compound; system; functional; remark; result
a-In-Zn-O (cation ratio In:Zn = 2:1); O atom (neighbours Zn at 1.95 Å (which has 4 O), In at 2.09 Å (6 O), In at 2.11 Å (6 O)), pristine, quenched model 2; r2SCAN; "not checked against measurements; a learned potential made the glass"; initial-state contribution to the O 1s binding energy shift from the average over O atoms in the defect-free film -0.50 eV
TiO2 in the rutile structure with Ti partially replaced by Sc and Sb (4 and 4, respectively, in 8 formula units); lowest arrangement found, stress-free, space group Cmmm, the ideal rutile cell's axes a ≤ b; PBEsol on r2SCAN+rVV10 geometries; not checked against measurements; "mean Born dynamical charge of oxygen in the a direction -2.17 e; site-averaged b-axis Born effective charge of oxygen -2.17 e; average Born effective charge of O along the c axis -2.51 e"
a bilayer of H-MoSTe (S-Mo-Te from the bottom) on WSe2 in AbA CbC stacking; sites lettered from the bottom, anions in capitals, strained to a common lattice; LDA; not checked against measurements; "energy measured from that of the AbA BaB registry 17.03 meV per unit cell; interlayer spacing d (between the facing atomic planes) 2.956 angstrom; potential step ΔV (upper minus lower vacuum) 1238.9 mV; interlayer shear mode frequency in the rigid-layer approximation 15.7 cm⁻¹; rigid-layer breathing mode frequency 25.5 cm⁻¹"
amorphous oxide with a metal composition of In:Ga:Zn = 2:1:2; "O atom (neighbours Ga at 1.85 Å (which has 3 O), Zn at 2.11 Å (5 O), Zn at 2.15 Å (5 O), In at 2.30 Å (5 O); 2.78 Å from the defect) at an O vacancy (charge +1; the missing O was bonded to 2 In, 1 Ga and 1 Zn; nearest metals Ga at 1.8 Å, Zn at 1.9 Å, In at 2.7 Å, In at 2.8 Å and Zn at 3.3 Å)"; r2SCAN; "a learned potential made the glass; this form is never the stable one in HSE06"; "s-orbital spin population in the atom's PAW sphere 0.004 electrons; p component of the local spin magnetization in the PAW sphere 0.045 electrons"
gaseous RuCl2(CO)⁺; cation of: carbonyldichlororuthenium; ωB97M-V//ωB97X-D3(BJ); a ground state's spin is unsure; GS spin multiplicity 4
elementary step CHCHCHCCCHO* + O* → CCHCHCCCHO* + OH* on Rh(211); -; rev-vdW-DF2; not checked against measurements; reaction energy with each species adsorbed separately -0.52 eV
gas-phase reaction CoCp(CO)(py) → CoCp(py) + CO; py: pyridine; a collision-limit estimate on ωB97M(2)//PBE0-D3(BJ); "not checked against measurements; a ground state's spin is unsure"; "upper-limit estimate of log10(k∞ / s⁻¹) at T = 200 °C 3.7; upper-limit estimate of log10(k∞ / s⁻¹) at T = 300 °C 6.0; upper-limit estimate of log10(k∞ / s⁻¹) at T = 400 °C 7.7"
gas-phase reaction Ta(OtBu)5 + H2S → Ta(OtBu)4(SH) + tBuOH; -; transition-state theory on ωB97M(2)//PBE0-D3(BJ); "not checked against measurements; the saddle lies below the separated products; the barrier from the reactants' complex may be much higher"; "log10 of the pseudo-first-order rate constant in s⁻¹ at 100 Pa of co-reactant and 200 °C 0.6; log10 of the pseudo-first-order rate constant in s⁻¹ at 100 Pa of co-reactant and 300 °C 0.8; log10 of the pseudo-first-order rate constant in s⁻¹ at 100 Pa of co-reactant and 400 °C 0.9"
amorphous SiO2 with 4.1 OH/nm²; "reaction O-H* + O-WF5* → (O)2WF4* + HF (later ligand exchange; following O-H* + WF6 → O-WF5* + HF; the grafted W is bonded to one O of the surface), 1.45 nm² supercell"; HSE06-D3(BJ)//r2SCAN+rVV10; "not checked against measurements; one patch of a glass that a learned potential made"; "overall reaction energy, products separated 0.78 eV; reaction energy to separated products at the most favourable site found 0.75 eV; surface reaction energy excluding product desorption 0.45 eV; energy required to desorb the gaseous product 0.33 eV"
amorphous oxide with a metal composition of In:Ga:Zn = 5:1:6; Zn atom (bonded to 4 O at 1.93 to 2.09 Å), pristine, quenched model 3; HSE06 on r2SCAN geometries; "such values missed their lab check; a learned potential made the glass"; ⁶⁷Zn quadrupole coupling C_Q (eQV_zz/h) -18.2 MHz
clean (101) facet of anatase-phase TiO2; ordered monolayer of the alcohol C18H38O (R-OH → RO* + H*, R = octadecyl, H* on a surface anion); optB88-vdW on rev-vdW-DF2 geometries; "this kind of calculation missed its lab check; at one density or more, protons moved, so the layer isn't quite the equation's product"; packing density with the lowest energy per molecule among 2.58, 3.45 and 5.17 5.17 molecules/nm²
amorphous oxide with a metal composition of In:Ga:Zn = 1:4:1; "In atom (bonded to 5 O; 2.97 Å from the defect) at interstitial H (charge +1; as a hydroxyl; nearest metals Ga at 2.5 Å, Zn at 2.5 Å, In at 3.0 Å, Ga at 3.4 Å and In at 3.4 Å)"; r2SCAN; "such values missed their lab check, which had only other elements; a learned potential made the glass"; "¹¹⁵In quadrupolar coupling constant C_Q 223 MHz; η (EFG) 0.59"
amorphous InGaZnO4; "In atom (bonded to 6 O; 3.15 Å from the defect) at interstitial H (charge +1; as a hydroxyl; nearest metals Ga at 2.5 Å, In at 2.7 Å, In at 2.8 Å, Ga at 3.1 Å and In at 3.1 Å)"; HSE06 on r2SCAN geometries; "such values missed their lab check, which had only other elements; a learned potential made the glass"; ¹¹⁵In quadrupolar coupling constant C_Q 150 MHz
VCl3(NCO) → VCl2(NCO) + Cl (gas phase); -; ωB97M-V//ωB97X-D3(BJ); not checked against measurements; bond dissociation energy at 0 K 2.89 eV
free-standing InSe monolayer with an Al adatom; -; HSE06; -; "stable charge state at midgap Fermi level 1 e; highest thermodynamically stable charge state 1 e; minimum stable charge state 0.00 e"
the reaction BOC(CF3)(CHC(CF3)(O))* → hfac* + B* on Ir(111); hfac: hexafluoroacetylacetonate; RPBE//rev-vdW-DF2; "the barrier may be too low, as DFT didn't follow the whole path; a much lower path may exist"; ETS − EIS, with the adsorbed reactant as initial state 1.50 eV
atomic Cl adsorbed on fluorinated rutile GeO2(110), with 5.6 terminal F and 5.6 bridging F per nm²; adsorbate density 0.93 nm^-2; RPBE-D3//r2SCAN+rVV10; "not checked against measurements; depends on the slab's thickness"; "E_slab+ads − E_slab − E_ads,free -0.15 eV; E_ads (vs. ½ Cl2) 1.15 eV"
cation-anion co-doped m-HfO2 (P21/c), Ta on 6.25% of cation sites, N on 3.12% of anion sites; stress-free, Hf30Ta2O62N2 SQS supercell, one configuration; LDA; not checked against measurements; one third of the trace of the optical dielectric tensor 5.17
bismuth in place of an tungsten atom in amorphous WN; sample mean, one value per site; r2SCAN; "not checked against measurements; a learned potential made the glass; only 1 site gave a value; sites were chosen for an easy hop of the host's atom"; migration barrier into a neighboring W vacancy 0.94 eV
gas-phase reaction Hf(N(CH3)2)4 → Hf(CH3NCH2)(N(CH3)2)2 + HN(CH3)2; -; r2SCAN-D4//PBE0-D3(BJ); "the same calculation in ωB97M-V missed its lab check on main-group barriers; the saddle lies below the separated products"; activation enthalpy at 298 K (one step) 145.3 kJ/mol
gas-phase reaction [ZnPh2]2 → 2 ZnPh2; -; a collision-limit estimate on ωB97M(2)//PBE0-D3(BJ); "not checked against measurements; the dimer is a loose pair"; upper-limit estimate of log10(k∞ / s⁻¹) at T = 200 °C 12.6
gaseous Ru(tBu-dad); name: (1,4-di-tert-butyl-1,4-diazabutadiene)ruthenium; ωB97M-V//ωB97X-D3(BJ); a ground state's spin is unsure; GS spin multiplicity 3
bare (110) face of tungsten; "reaction Ru(EtCp)(dmpd) → C14H19Ru* + H* (by C-H scission; Ru(EtCp)(dmpd) = (2,4-dimethylpentadienyl)(ethylcyclopentadienyl)ruthenium), 10 Pa gas pressure, 1.13 nm² cell"; transition-state theory on r2SCAN+rVV10; "this method missed its lab check on sticking probabilities; crowded by its periodic images; from a constrained structure, not a true saddle; other bonds change too; the adsorbed molecule has a nearly broken bond; with estimated vibrations"; "base-10 logarithm of the per-site net rate in s⁻¹ at 150 °C, assuming no competing reactions -11.3; base-10 logarithm of the per-site net rate in s⁻¹ at 250 °C, assuming no competing reactions -6.3; base-10 logarithm of the per-site net rate in s⁻¹ at 350 °C, assuming no competing reactions -3.0; base-10 logarithm of the per-site net rate in s⁻¹ at 450 °C, assuming no competing reactions -0.6"
Al(CH3)I2(ads) on Al3Sc(111) with Al/Sc termination; -; optB88-vdW//rev-vdW-DF2; the same calculation in rev-vdW-DF2 missed its lab check; "chemisorption or physisorption energy (negative if bound) -2.23 eV; E_f (vs. Al(s), CH4(g), HI(g), H2(g)) -3.74 eV"
Cu2O(100) surface bearing 5.6 bridging OH groups per nm², representing the native oxide of copper; "reaction C4H12NOSi* + H2 → C4H13NOSi + H* at a full inhibitor layer of bis(dimethylamino)dimethylsilane (bound by SiMe2(NMe2)2 + H* → SiC4H12N* + C2H7N; 1.4 per nm²), 10 Pa gas pressure, 1.43 nm² cell"; transition-state theory on optB88-vdW//r2SCAN+rVV10; r2SCAN+rVV10 missed its lab check on layers' densities and losses; "Arrhenius activation energy of the reaction from the adsorbed state at 250 °C 0.95 eV; log10 of the rate constant from the adsorbed state in s⁻¹ at 250 °C 1.6; lg(k_rev/s⁻¹), T = 250 °C 12.4; decadic logarithm of the reaction probability per incident molecule at 250 °C -12.1"
interstitial C at the coincidence interface of RhAl(110) with O-terminated α-quartz SiO2(0001); areal solute density 1/1.25 nm⁻², commensurate 10:6 surface cells, θ = 0°, ε(SiO2) = 0.9%, -1.1%; r2SCAN; "not checked against measurements; an idealized interface, with no sites tried inside the SiO2; the partner has distorted"; interstitial segregation energy from bulk RhAl at the lowest-energy segregation site (negative if exothermic) -4.10 eV
amorphous oxide with a metal composition of In:Ga:Zn = 1:1:2; Zn atom (bonded to 4 O at 1.95 to 2.15 Å), pristine, quenched model 3; r2SCAN; "such values missed their lab check; a learned potential made the glass"; "⁶⁷Zn quadrupole coupling C_Q (eQV_zz/h) 26.1 MHz; η (EFG) 0.40"
a-Si2N2O; one Kr atom; rev-vdW-DF2 on r2SCAN+rVV10 geometries; "not checked against measurements; a learned potential made the glass; in some cells counted from a lower form of the glass"; median percolation barrier for diffusion through 5 glass cells, each measured from its deepest site 5.25 eV
wurtzite-type AlN with iron substituted on 4.17% of the cation sites; stress-free, Al46Fe2N48 SQS supercell, one configuration; HSE06; the same calculation in r2SCAN+rVV10 missed its lab check; "electronic dielectric constant in the basal plane 4.26; electronic contribution-only relative permittivity ε∞,33, 3 ∥ c 4.45"
•Si≡Si3 defect near the HfSiO4/Si(001) interface; 0.6 Å into the Si from interface 1, the upper (001) face of Si against HfSiO4, total charge 0, reaction: Si• + H2 → Si-H + H; r2SCAN; "one path at one site in one model; the released atom ends up bonded, not free; the same calculation in HSE06 missed its lab check"; ΔE‡ (forward) 1.04 eV
bare Ru(0001); "reaction Ru(chd)(CO)3 → C9H7O3Ru* + H* (by C-H scission; Ru(chd)(CO)3 = tricarbonyl(1,3-cyclohexadiene)ruthenium) at a full inhibitor layer of bis(dimethylamino)dimethylsilane (bound by SiMe2(NMe2)2 → SiC6H17N2* + ½ H2; 1.9 per nm²), 1.57 nm² cell"; r2SCAN+rVV10; "not checked against measurements; an unconfirmed saddle; the inhibitors move aside, over an unknown barrier"; "apparent barrier (transition state vs. separated reactants) 0.39 eV; ETS − EIS, with the adsorbed state as initial state (IS) 0.99 eV; ΔETS, inhibited minus uninhibited surface, each at its best site 3.38 eV"
the gas-phase reaction TeH(NHMe) → Te + MeNH2; -; r2SCAN-D4//PBE0-D3(BJ); "not checked against measurements; spin-orbit coupling is treated only roughly"; 298 K reaction enthalpy 54.0 kJ/mol